Calculated properties

Q: What does LDA give for SiSO (I212121, no. 24)?
A: The volume is 17.6 Å³ per atom.